Computed values

## RbNaLiAs [R3m, rhombohedral]
r2SCAN+rVV10 results
V/N: 30 Å³/atom

## La3ZnN [Pnma]
r2SCAN+rVV10 results
C11: 107 GPa
C12: 40.3 GPa
C13: 54.4 GPa
C22: 102 GPa
C23: 48.6 GPa
C33: 101 GPa

## MgThSe3 [Cmcm, orthorhombic]
r2SCAN results
mean Bader charge on magnesium atoms: 1.68 e
mean Bader charge on thorium atoms: 2.25 e
mean Bader charge on selenium atoms: -1.31 e

## CaGa2TeO6 [C2/c]
r2SCAN results
VB1–VB2 splitting: 0.00 eV

## Ba5Pd2Bi [I4/mcm, tetragonal]
r2SCAN results
B_0: 24 GPa

## LuOs3B2 [P6/mmm, hexagonal]
r2SCAN results
C11: 436 GPa
C12: 225 GPa
C13: 178 GPa
C33: 487 GPa
C44: 164 GPa

## Mg2Se3O8 [C2/c, monoclinic]
r2SCAN results
electron effective mass m_n* (density of states): 4.6 m_e
conduction band effective density of states N_c at 300 K: 2.5e+20 cm⁻³
gap to the next-higher conduction band: 0.40 eV
hole effective mass m_h*: 5.6 m_e
hole DOS mass m_dh: 9.2 m_e
N_v at 300 K: 7e+20 cm⁻³

## Ca2PdGe3 [P6/mmm, hexagonal]
r2SCAN results
ΔH_f: -0.7 eV atom⁻¹

## Ta2Ru5AlB2 [P4/mbm, tetragonal]
r2SCAN results
Al quadrupolar coupling magnitude: 2.10 MHz
highest Al NQR frequency: 0.631 MHz
main component V_zz of the EFG tensor at B: 0.19 ×10²¹ V/m²
(V_xx − V_yy)/V_zz at the B site: 0.53
B quadrupolar coupling magnitude: 0.191 MHz
highest B NQR frequency: 0.100 MHz

## Pu3Pb [Pm-3m]
r2SCAN results
optical dielectric constant (real part, 633 nm): 4.0
imaginary dielectric function ε_2(633 nm): 27

## CaGe5Br12 [C2/m, monoclinic]
HSE06 results
calculated energy band gap: 3.0 eV

## Mg4PdGa3 [P4/mmm]
r2SCAN results
V/N: 18 Å³/atom

## BaCuGa2 [R-3m, rhombohedral]
r2SCAN results
C11: 110 GPa
C12: 35.1 GPa
C13: 22.7 GPa
C33: 93.1 GPa
C44: 22.3 GPa
C14: 11.0 GPa

## MoSb2O6 [P-1, triclinic]
r2SCAN shifted to the HSE06 gap results
calculated absorption onset relative to the band gap: 0.43 eV
absorption threshold for vertical transitions at α = 10 μm⁻¹: 3.23 eV
direct absorption coefficient at 589 nm: 0.00 per μm
ideal solar cell efficiency for a 0.5 μm thick absorber with direct absorption only: 6.8 %

## Y2RuIr3Si4 [P-4m2]
r2SCAN results
average interband ε₂ between 800 and 2500 nm: 33

## Mg2HfZn6 [Immm, orthorhombic]
r2SCAN results
width of the photon-energy range with hyperbolic dispersion: 0.00 eV
average interband ε₂ between 800 and 2500 nm: 55